Calculated properties

Ba2Ag5BiS6 (C2/m) | PBEsol | cell volume per atom 22.5 Å³/atom
BaLu2O3 (P-3m1) | PBEsol | bulk modulus B_0 106 GPa
HfZrCo2Zn (C2) | PBEsol | cell volume per atom 15.1 Å³/atom
MgLa2FeSe6 (R-3) | PBEsol | bulk modulus B_0 63 GPa
CaMg5As4 (P-3m1) | PET-OMAD-S (machine-learned potential) (remark: without LO-TO splitting) | top zone-centre optical mode 281 cm^-1
Au2InSn (I-4m2) | WC | near-Fermi-level density of states (DOS, window half-width ≈ 0.2 eV) 0.349 states/eV per atom | average electron speed at the Fermi level 10.12 10⁵ m/s
RuRh4Co5 (P4/mmm) | r2SCAN+rVV10 | formation energy per atom 0.03 eV per atom
NaCu2VSe4 (P-42m) | HISS+SOC | calculated E_g 1.96 eV
CuInSb (P3m1), at the lattice parameters of AuInSb | r2SCAN | near-Fermi-level density of states (DOS, window half-width ≈ 0.2 eV) 0.450 states/eV per atom | average electron speed at the Fermi level 9.544 10⁵ m/s | Drude plasma energy ħω_p averaged over directions 6.760 eV | in-plane Drude plasma frequency 6.796 eV | unscreened plasma frequency along c 6.687 eV | ρ_0λ averaged over transport directions 10.80 10⁻¹⁶ Ω m²
TiCu2Ga (P4/mmm) | PBEsol | cell volume per atom 13.4 Å³/atom
LiAgGa2Te4 (I-4), +3.6% strain applied along the [110] axis | Hartree-Fock (remark: without LO-TO splitting) | top zone-centre optical mode 253 cm^-1
Hg4CdSe2Te3 (Imm2), (010) biaxial strain, ε = +0.5% | PBEsol | total energy per atom referenced to zero strain 0.339 meV/atom | mean biaxial stress (tension positive) 0.339 GPa
HfPd5 (Cmmm) | SCAN+rVV10 | formation energy per atom -0.68 eV per atom
Ag2ZnSiS4 (Pmn21), -1% biaxial strain in the (001) plane | r2SCAN | total energy per atom referenced to zero strain 1.433 meV/atom | mean biaxial stress (tension positive) -1.116 GPa
CsRhSe2 (R-3m) | r2SCAN | CBM effective mass 0.33 mₑ
Cu2MgCl4 (P-42m) | PET-OMAD-S (machine-learned potential) | formation energy per atom -1.00 eV per atom